Co2V2O7 in C2/c by r2SCAN+U -> K0 68 GPa
lead rhenium oxide Pb2ReO4 in Pbam, orthorhombic by HSE06 -> calculated band gap Eg 1.11 eV
OsSb2O7 in Cc, monoclinic by r2SCAN+rVV10 -> E_f -1.36 eV/atom
titanium niobium sulfide TiNb4S8 in R3m, rhombohedral by r2SCAN -> G 68 GPa, Young's modulus E 163 GPa
P2S7 in P21/c, monoclinic by TASK -> calculated difference between the minimum direct gap and the fundamental gap with the TASK functional 0.04 eV
NiScAlS4 in P2/m by r2SCAN+rVV10 -> E_f -1.34 eV/atom
Na15CaIn4O9F11 in Pm, monoclinic by r2SCAN -> density 4.03 g/cc
Ti5Ni8Ga3 in Pm-3m by PBEsol -> magnetization M 0.00 μ_B/atom
iron palladium telluride FePdTe2 in Pc, monoclinic by r2SCAN -> atomic volume 25.6 Å3/atom
FeRuIr intermetallic in P3m1, trigonal, (0001) slab by r2SCAN -> surface energy 2.30 J/m²
vanadium chromium germanide VCrGe2 in P21/c, monoclinic, spin polarization neglected by r2SCAN -> calculated band gap Eg 0.00 eV
Sc2SbAs in R-3m by r2SCAN -> first-step gravimetric H2 capacity 1.06 %
copper titanium oxide Cu4Ti3O8 in R-3m, rhombohedral, element: Li by r2SCAN -> average binding energy per Li atom in the voids 2.86 eV, V_avg for Li intercalation 2.86 V, relative volume change on filling with lithium 0.6 %
Y2ZrN2S2 in Pnma, orthorhombic by r2SCAN+rVV10 -> density 4.84 g/cc, ΔE vs. competing phases 10 meV/atom, cohesive energy 6.53 eV/atom
CaMoFe intermetallic in Cmcm, orthorhombic by r2SCAN -> density 4.53 g/cc, ΔE vs. competing phases 149 meV/atom, cohesive energy 3.98 eV/atom, density of states at the Fermi level 0.62 per eV per atom
Cu2CoSbO5 in P21/c, monoclinic by PET-OMat, harmonic, on a structure that the potential relaxed and DFT didn't -> lowest zone-center optical phonon frequency (MLIP, imaginary shown as negative) 63 cm-1, highest zone-centre mode wavenumber from an ML force field neglecting LO/TO splitting 720 cm-1, lowest cell-doubling zone-boundary phonon frequency (MLIP, imaginary modes shown as negative) 39 cm-1, imaginary soft-mode frequency from an ML potential (most negative value, 0 if none) 0 cm-1, phonon ω_max (MLIP) 720 cm-1, mean phonon frequency ⟨ω⟩ (MLIP) 325 cm-1
ZrW4B5 in Cmcm by r2SCAN -> density 13.52 g/cc, ΔE vs. competing phases 83 meV/atom, cohesive energy 7.31 eV/atom, density of states at the Fermi level 0.31 per eV per atom
magnesium scandium titanium sulfide Mg2ScTi3S8 in R-3m, rhombohedral by r2SCAN (remark: the magnetic order is undecided) -> magnetization M 0.00 μ_B/atom
chromium zirconium oxide Cr2ZrO4 in I41/a, tetragonal by HSE06 -> calculated smallest direct gap 2.35 eV, calculated band gap including spin-orbit coupling 2.35 eV
SiTeSe in P21/c, monoclinic by r2SCAN+rVV10 -> atomic volume 29.9 Å3/atom
iron cobalt germanide Fe2Co3Ge in P-3m1, trigonal by r2SCAN -> E_f -0.20 eV/atom
Zr2GeN4 in Cmce, orthorhombic by r2SCAN -> density 5.75 g/cc, cohesive energy 6.15 eV/atom
barium diuranate (BaU2O7) in I4/mmm, tetragonal by r2SCAN+U -> E_f -3.17 eV/atom; vs measured: BaU2O7 (I41/amd): formation enthalpy -3237.2 kJ/mol (298.15 K, solution calorimetry)
cesium copper hafnium sulfide CsCuHfS3 in P21/m, monoclinic by r2SCAN -> E_f -1.48 eV/atom